Calculated properties

compound, space group, measured, functional, remark, result
Mn₃(AsO₄)₂ (manganese orthoarsenate), "P2₁/c, No. 14", "Mn3(AsO4)2 (phase not stated): formation enthalpy = -2366.3 kJ/mol (single crystal, 298.15 K)", r²SCAN+U, -, E_form -1.82 eV per atom
Ca2PdSi, P21/m, -, DFT-r2SCAN, -, magnetic moment 0.00 μB/atom
Rb₃Mn₂F₇, "I4/mmm, No. 139", -, derived from the RPA on the spins' coupling (on r²SCAN+U's orbitals), -, RPA energy of the ferromagnetic state relative to the most stable antiparallel order 20 meV per magnetic atom
LaI₄, "P-1, No. 2", -, G0W0 from r²SCAN, -, calculated G0W0 band gap 2.86 eV
Zr₂CuSb₃, "P-4m2, No. 115", -, DFT-r2SCAN, -, magnetic moment 0.00 μB/atom
clinopyroxene CaMnGe₂O₆, -, -, derived from the RPA on the spins' coupling (on r²SCAN+U's orbitals), -, RPA energy of the ferromagnetic state relative to the most stable antiparallel order 8 meV per magnetic atom
Sc₃MgRu₂, "P4/mmm, No. 123", -, DFT-r2SCAN, -, calculated E_g 0.00 eV
BaSn₃S₄, "Pm, No. 6", -, r²SCAN+rVV10, -, theoretical density 4.89 g/cc; decomposition energy ΔE_d (compound minus competing phases) 43 meV per atom; cohesive energy 4.08 eV per atom
(012)-oriented ordered CuTe₀.₇₅S₀.₂₅ surface, "Pmn2₁, No. 31", -, r²SCAN+rVV10, -, surface formation energy 0.48 J/m²
(101)-oriented BaCaPb surface, "Pnma, No. 62", -, DFT-r2SCAN, -, ionisation energy 2.55 eV
CdInAlSe4, I-4, -, DFT-r2SCAN, -, bulk modulus B 34 GPa
(31-1)-oriented PtIn surface, "C2/m, No. 12", -, DFT-r2SCAN, -, surface formation energy 1.15 J/m²
antifluorite dilithium oxide, -, Young's modulus = 140 GPa (ceramic), r²SCAN+rVV10, -, elastic shear modulus 77 GPa; elastic modulus 179 GPa
InGeSe, "R-3m, No. 166", -, "HSE06, with r²SCAN's spin-orbit correction", -, calculated absorber band gap in the cell 0.73 eV
TcNi, "P4/mmm, No. 123", -, DFT-r2SCAN, -, largest atomic magnetic moment 0.46 Bohr magnetons; magnetisation μ_0M 0.26 T; absolute spin polarisation at the Fermi level 38 %; energy by which FM order is favored over the best competing order 13 meV per magnetic atom
Mn₆Fe₇, "R-3m, No. 166", -, DFT-r2SCAN, -, E_form 0.04 eV per atom
LiNbO3-type magnesium metastannate, -, -, DFT-PBEsol, -, volume 11.2 Å3/atom
Ba₈Bi₄O₁₇, "Cm, No. 8", -, DFT-HSE06, -, calculated lowest direct bandgap 1.90 eV
Co₄ZnSi₃, "R3, No. 146", -, "r²SCAN+DMFT at 600 K with a fixed double counting, paramagnetic", -, band gap of the paramagnetic state from DMFT 0.0 eV; DMFT mass renormalization 1.43; Sommerfeld constant per formula unit calculated within DMFT 24.8 mJ/(mol K²); maximum DMFT instantaneous local moment √⟨m_z²⟩ 1.31 Bohr magnetons; largest persistent on-site moment along one axis in the paramagnetic DMFT solution 0.22 Bohr magnetons
NbNi5, F-43m, -, DFT-r2SCAN, the magnetic order is undecided, magnetic moment 0.12 μB/atom
Al5Sb3Te3, Pmm2, -, the RPA on the volume (on r²SCAN's orbitals), -, V_RPA 30.64 Å3/atom
cubic double perovskite Sr₂CrSbO₆, -, -, r²SCAN+U, -, volume 12.3 Å3/atom
(20-21)-oriented Sr₂(NO₃)(OH)₃ surface, "P-62m, No. 189", -, r²SCAN+rVV10, may be polar, surface formation energy 0.73 J/m²
RbKS, "Pnma, No. 62", -, "diffusion Monte Carlo on cohesion (with LDA's fixed nodes, against r²SCAN)", -, DMC correction to the cohesive energy 0.07 eV per atom